Al<sub>2</sub>BPAs<sub>2</sub> (P3m1, no. 156), at 3 GPa | DFT (r2SCAN) | lowest optical phonon at the zone centre (negative if imaginary) 67.23 cm⁻¹ | mean lattice thermal conductivity at 300 K 18.19 W/(m K) | lattice thermal conductivity across the c axis at 300 K 17.46 W/(m K) | lattice thermal conductivity along the c axis at 300 K 19.66 W/(m K) | mean lattice thermal conductivity at 300 K with a single isotope of each element 18.21 W/(m K)
InAl<sub>3</sub>N<sub>4</sub> (Amm2, no. 38), under biaxial strain of -1.5% in the (001) plane | DFT (r2SCAN) | lowest optical phonon at the zone centre (negative if imaginary) 129.3 cm⁻¹ | mean lattice thermal conductivity at 300 K 91.47 W/(m K) | mean lattice thermal conductivity at 300 K with a single isotope of each element 92.05 W/(m K)
VGa (Cmcm, no. 63), under biaxial strain of -1.5% in the (001) plane | DFT-PBEsol | lowest optical phonon at the zone centre (negative if imaginary) 57.21 cm⁻¹
BeHgMg<sub>2</sub>S<sub>4</sub> (R3m, no. 160) | DFT-PBEsol | lowest optical phonon at the zone centre (negative if imaginary) 27.23 cm⁻¹